Simulation summary

compound	case	theory	remark	change in atomic-sphere s occupancy Δns (same atom, with the defect minus without)
amorphous InGaZnO4	Ga atom (with a share of the trapped electrons; neighbours O at 1.93, 1.94, 2.07 and 2.31 Å; nearest metal Ga at 2.49 Å; 4.91 Å from the defect) at an O vacancy holding one H (charge -1; as H on metal; the missing O was bonded to 2 Ga and 1 Zn; nearest metals Ga at 1.9 Å, Zn at 2.1 Å, Ga at 2.7 Å, Ga at 3.1 Å and Zn at 3.4 Å)	r2SCAN	a learned potential made the glass; it may ionize in a larger cell; metals trap two of the electrons, and in HSE06 such forms are almost never as stable as charge +1	0.17
amorphous In-Zn mixed oxide with a molar In-to-Zn ratio of 1:3	Zn atom (with a share of the trapped electrons; neighbours O at 1.85, 1.89 and 2.04 Å; nearest metal Zn at 2.61 Å; 1.92 Å from the defect) at an O vacancy (charge 0; the missing O was bonded to 1 In and 3 Zn; nearest metals Zn at 1.7 Å, In at 1.9 Å, Zn at 1.9 Å, Zn at 2.2 Å and Zn at 3.0 Å)	r2SCAN	a learned potential made the glass; it may ionize in a larger cell	0.05
amorphous In-Ga oxide (In:Ga = 2:1)	In atom (with a share of the trapped electrons; neighbours O at 2.10, 2.18 and 2.40 Å; H at 2.11 Å; nearest metal In at 2.82 Å; 1.4 Å from the defect) at an O vacancy holding one H (charge -1; as H on metal; the missing O was bonded to 2 In and 1 Ga; nearest metals In at 1.4 Å, In at 1.9 Å, Ga at 2.2 Å, In at 3.4 Å and In at 3.4 Å)	r2SCAN	a learned potential made the glass; metals trap two of the electrons, and in HSE06 such forms are almost never as stable as charge +1	0.18
amorphous In-Zn mixed oxide with a molar In-to-Zn ratio of 1:1	In atom (with a share of the trapped electrons; neighbours O at 2.06, 2.15 and 2.17 Å; nearest metal In at 2.78 Å; 2.25 Å from the defect) at interstitial H (charge -1; as a hydroxyl; nearest metals In at 2.3 Å, In at 2.7 Å, Zn at 2.8 Å, In at 2.8 Å and Zn at 3.0 Å)	r2SCAN	a learned potential made the glass; it may ionize in a larger cell; metals trap two of the electrons, and in HSE06 such forms are almost never as stable as charge +1; includes a lasting rearrangement of the glass	0.23
amorphous multicomponent oxide with In, Ga and Zn cations in a mole ratio of 1:3:2	Ga atom (with a share of the trapped electrons; neighbours O at 1.92, 1.93 and 1.99 Å; nearest metal Zn at 2.52 Å; 1.44 Å from the defect) at an O vacancy (charge 0; the missing O was bonded to 1 In, 1 Ga and 1 Zn; nearest metals Ga at 1.4 Å, Zn at 1.6 Å, In at 2.4 Å, Ga at 3.1 Å and In at 3.4 Å)	r2SCAN	a learned potential made the glass	0.12
amorphous In-Ga mixed oxide with a molar In-to-Ga ratio of 1:2	In atom (with a share of the trapped electrons; neighbours O at 2.04, 2.11, 2.18 and 2.35 Å; nearest metal In at 2.94 Å; 2.14 Å from the defect) at an O vacancy (charge 0; the missing O was bonded to 4 In; nearest metals In at 1.9 Å, In at 2.1 Å, In at 2.2 Å, Ga at 3.3 Å and In at 3.6 Å)	r2SCAN	a learned potential made the glass	0.07
amorphous In2O3	In atom (with a share of the trapped electrons; neighbours O at 2.08, 2.09, 2.27 and 2.31 Å; nearest metal In at 2.83 Å; 2.79 Å from the defect) at interstitial H (charge -1; as a hydroxyl; nearest metals In at 2.6 Å, In at 2.7 Å, In at 2.8 Å, In at 2.8 Å and In at 3.1 Å)	r2SCAN	a learned potential made the glass; it may ionize in a larger cell; metals trap two of the electrons, and in HSE06 such forms are almost never as stable as charge +1; includes a lasting rearrangement of the glass	0.09
amorphous multicomponent oxide with In, Ga and Zn cations in a mole ratio of 1:4:1	Ga atom (with a share of the trapped electrons; neighbours O at 1.85, 1.85 and 1.97 Å; nearest metal Ga at 2.51 Å; 1.62 Å from the defect) at an O vacancy (charge 0; the missing O was bonded to 3 Ga; nearest metals Ga at 1.4 Å, Ga at 1.6 Å, Ga at 2.1 Å, Ga at 2.8 Å and Ga at 3.4 Å)	r2SCAN	a learned potential made the glass	0.09
amorphous multicomponent oxide with In, Ga and Zn cations in a mole ratio of 3:1:2	In atom (with a share of the trapped electrons; neighbours O at 2.10, 2.12, 2.29 and 2.55 Å; nearest metal In at 2.84 Å; 2.72 Å from the defect) at interstitial H (charge -1; as a hydroxyl; nearest metals Ga at 2.4 Å, In at 2.6 Å, Zn at 2.7 Å, In at 2.7 Å and In at 2.9 Å)	r2SCAN	a learned potential made the glass; metals trap two of the electrons, and in HSE06 such forms are almost never as stable as charge +1; includes a lasting rearrangement of the glass	0.14
amorphous multicomponent oxide with In, Ga and Zn cations in a mole ratio of 1:1:4	In atom (with a share of the trapped electrons; neighbours O at 2.08, 2.13 and 2.14 Å; nearest metal In at 2.66 Å; 4.4 Å from the defect) at interstitial H (charge -1; as a hydroxyl; nearest metals Zn at 2.2 Å, Zn at 2.3 Å, In at 2.5 Å, Zn at 2.7 Å and Zn at 2.9 Å)	r2SCAN	a learned potential made the glass; metals trap two of the electrons, and in HSE06 such forms are almost never as stable as charge +1; includes a lasting rearrangement of the glass	0.16
amorphous In-Ga-Zn oxide (In:Ga:Zn = 10:1:1)	In atom (with a share of the trapped electrons; neighbours O at 2.08, 2.09, 2.18 and 2.25 Å; nearest metal In at 3.03 Å; 5.25 Å from the defect) at interstitial H (charge -1; as a hydroxyl; nearest metals In at 2.6 Å, In at 2.6 Å, In at 2.8 Å, In at 2.9 Å and In at 3.0 Å)	r2SCAN	a learned potential made the glass; it may ionize in a larger cell; metals trap two of the electrons, and in HSE06 such forms are almost never as stable as charge +1; includes a lasting rearrangement of the glass	0.06
amorphous multicomponent oxide with In, Ga and Zn cations in a mole ratio of 4:2:3	In atom (with a share of the trapped electrons; neighbours O at 2.08, 2.20, 2.34 and 2.37 Å; nearest metal In at 2.94 Å; 1.63 Å from the defect) at an O vacancy (charge 0; the missing O was bonded to 3 In; nearest metals In at 1.6 Å, In at 2.0 Å, In at 2.2 Å, Ga at 3.0 Å and Zn at 3.2 Å)	r2SCAN	a learned potential made the glass	0.13
Ga2O3 in the amorphous state	Ga atom (with a share of the trapped electrons; neighbours O at 1.87, 1.96 and 2.02 Å; nearest metal Ga at 2.63 Å; 1.26 Å from the defect) at an O vacancy (charge 0; the missing O was bonded to 2 Ga; nearest metals Ga at 1.3 Å, Ga at 1.6 Å, Ga at 3.0 Å, Ga at 3.5 Å and Ga at 3.7 Å)	r2SCAN	a learned potential made the glass; includes a lasting rearrangement of the glass	0.10
amorphous multicomponent oxide with In, Ga and Zn cations in a mole ratio of 1:3:6	In atom (with a share of the trapped electrons; neighbours O at 2.06, 2.11 and 2.41 Å; nearest metal Zn at 2.57 Å; 2.63 Å from the defect) at interstitial H (charge -1; as a hydroxyl; nearest metals Zn at 2.4 Å, Zn at 2.4 Å, In at 2.6 Å, Zn at 2.7 Å and Zn at 2.7 Å)	r2SCAN	a learned potential made the glass; metals trap two of the electrons, and in HSE06 such forms are almost never as stable as charge +1	0.17
amorphous multicomponent oxide with In, Ga and Zn cations in a mole ratio of 3:1:1	In atom (with a share of the trapped electrons; neighbours O at 2.13, 2.18 and 2.34 Å; nearest metal Zn at 2.61 Å; 2.87 Å from the defect) at interstitial H (charge -1; as a hydroxyl; nearest metals In at 2.7 Å, In at 2.8 Å, In at 2.9 Å, Ga at 2.9 Å and Zn at 3.1 Å)	r2SCAN	a learned potential made the glass; it may ionize in a larger cell; metals trap two of the electrons, and in HSE06 such forms are almost never as stable as charge +1; includes a lasting rearrangement of the glass	0.26
amorphous multicomponent oxide with In, Ga and Zn cations in a mole ratio of 2:1:1	In atom (with a share of the trapped electrons; neighbours O at 2.11, 2.18, 2.18 and 2.30 Å; nearest metal In at 2.89 Å; 2.71 Å from the defect) at interstitial H (charge -1; as a hydroxyl; nearest metals Ga at 2.4 Å, Ga at 2.7 Å, In at 2.7 Å, Ga at 2.8 Å and Ga at 3.1 Å)	r2SCAN	a learned potential made the glass; the structure isn't a minimum in HSE06; it may ionize in a larger cell; metals trap two of the electrons, and in HSE06 such forms are almost never as stable as charge +1	0.14
amorphous multicomponent oxide with In, Ga and Zn cations in a mole ratio of 1:1:2	In atom (with a share of the trapped electrons; neighbours O at 2.20, 2.21, 2.31, 2.34 and 2.39 Å; nearest metal Zn at 2.95 Å; 2.98 Å from the defect) at interstitial H (charge -1; as a hydroxyl; nearest metals Zn at 2.4 Å, Zn at 2.4 Å, Zn at 2.5 Å, Ga at 2.8 Å and In at 3.0 Å)	r2SCAN	a learned potential made the glass; it may ionize in a larger cell; metals trap two of the electrons, and in HSE06 such forms are almost never as stable as charge +1	0.09
amorphous Ga-Zn mixed oxide with a molar Ga-to-Zn ratio of 1:1	Ga atom (with a share of the trapped electrons; neighbours O at 1.88, 1.92 and 2.00 Å; nearest metal Ga at 2.41 Å; 2.68 Å from the defect) at interstitial H (charge -1; as a hydroxyl; nearest metals Ga at 2.4 Å, Ga at 2.5 Å, Zn at 2.5 Å, Ga at 2.7 Å and Ga at 2.9 Å)	r2SCAN	a learned potential made the glass; metals trap two of the electrons, and in HSE06 such forms are almost never as stable as charge +1; includes a lasting rearrangement of the glass	0.08
amorphous multicomponent oxide with In, Ga and Zn cations in a mole ratio of 5:1:6	In atom (with a share of the trapped electrons; neighbours O at 2.10, 2.29 and 2.31 Å; nearest metal In at 3.26 Å; 1.68 Å from the defect) at an O vacancy holding one H (charge -1; as H on metal; the missing O was bonded to 1 In, 1 Ga and 1 Zn; nearest metals In at 1.7 Å, In at 2.0 Å, In at 2.3 Å, Zn at 2.3 Å and Zn at 3.7 Å)	r2SCAN	a learned potential made the glass; the structure isn't a minimum in HSE06; metals trap two of the electrons, and in HSE06 such forms are almost never as stable as charge +1	0.14
amorphous multicomponent oxide with In, Ga and Zn cations in a mole ratio of 2:2:1	Ga atom (with a share of the trapped electrons; neighbours O at 1.89, 1.90 and 1.90 Å; nearest metal In at 2.59 Å; 2.83 Å from the defect) at interstitial H (charge -1; as a hydroxyl; nearest metals Zn at 2.3 Å, Zn at 2.4 Å, Ga at 2.7 Å, Zn at 2.7 Å and Ga at 2.7 Å)	r2SCAN	a learned potential made the glass; the structure isn't a minimum in HSE06; metals trap two of the electrons, and in HSE06 such forms are almost never as stable as charge +1	0.10
amorphous In-Ga oxide (In:Ga = 1:5)	Ga atom (with a share of the trapped electrons; neighbours O at 1.92, 1.95 and 2.20 Å; nearest metal Ga at 2.81 Å; 1.52 Å from the defect) at an O vacancy holding one H (charge -1; as H on metal; the missing O was bonded to 1 In and 3 Ga; nearest metals Ga at 1.5 Å, Ga at 2.1 Å, Ga at 2.1 Å, In at 2.3 Å and In at 3.5 Å)	r2SCAN	a learned potential made the glass; metals trap two of the electrons, and in HSE06 such forms are almost never as stable as charge +1	0.20
amorphous multicomponent oxide with In, Ga and Zn cations in a mole ratio of 4:1:1	In atom (with a share of the trapped electrons; neighbours O at 2.06, 2.10 and 2.16 Å; nearest metal In at 2.90 Å; 3.69 Å from the defect) at an O vacancy holding one H (charge -1; as H on metal; the missing O was bonded to 4 In; nearest metals In at 1.8 Å, In at 2.0 Å, In at 2.6 Å, In at 2.8 Å and In at 3.4 Å)	r2SCAN	a learned potential made the glass; it may ionize in a larger cell; metals trap two of the electrons, and in HSE06 such forms are almost never as stable as charge +1	0.20
amorphous multicomponent oxide with In, Ga and Zn cations in a mole ratio of 5:1:3	In atom (with a share of the trapped electrons; neighbours O at 2.12, 2.23, 2.25, 2.25 and 2.29 Å; nearest metal Zn at 3.07 Å; 2.61 Å from the defect) at interstitial H (charge -1; as a hydroxyl; nearest metals In at 2.5 Å, In at 2.6 Å, In at 2.6 Å, In at 2.7 Å and Zn at 3.4 Å)	r2SCAN	a learned potential made the glass; it may ionize in a larger cell; metals trap two of the electrons, and in HSE06 such forms are almost never as stable as charge +1; includes a lasting rearrangement of the glass	0.07
amorphous Ga-Zn mixed oxide with a molar Ga-to-Zn ratio of 1:2	Ga atom (with a share of the trapped electrons; neighbours O at 1.81, 1.93 and 1.93 Å; nearest metal Ga at 2.52 Å; 1.5 Å from the defect) at an O vacancy (charge 0; the missing O was bonded to 2 Ga and 1 Zn; nearest metals Ga at 1.5 Å, Ga at 1.6 Å, Zn at 2.0 Å, Zn at 2.7 Å and Zn at 3.6 Å)	r2SCAN	a learned potential made the glass	0.07
amorphous Ga-Zn mixed oxide with a molar Ga-to-Zn ratio of 2:1	Ga atom (with a share of the trapped electrons; neighbours O at 1.89 and 1.90 Å; H at 1.58 Å; nearest metal Ga at 2.40 Å; 1.3 Å from the defect) at an O vacancy holding one H (charge -1; as H on metal; the missing O was bonded to 2 Ga and 1 Zn; nearest metals Ga at 1.3 Å, Ga at 2.0 Å, Zn at 2.1 Å, Ga at 3.1 Å and Ga at 3.3 Å)	r2SCAN	a learned potential made the glass; metals trap two of the electrons, and in HSE06 such forms are almost never as stable as charge +1	0.14
amorphous multicomponent oxide with In, Ga and Zn cations in a mole ratio of 1:2:1	In atom (with a share of the trapped electrons; neighbours O at 2.12, 2.12, 2.17 and 2.31 Å; nearest metal Ga at 2.56 Å; 1.72 Å from the defect) at an O vacancy (charge 0; the missing O was bonded to 1 In, 2 Ga and 1 Zn; nearest metals Ga at 1.6 Å, In at 1.7 Å, Ga at 2.1 Å, Zn at 2.5 Å and Zn at 3.6 Å)	r2SCAN	a learned potential made the glass	0.10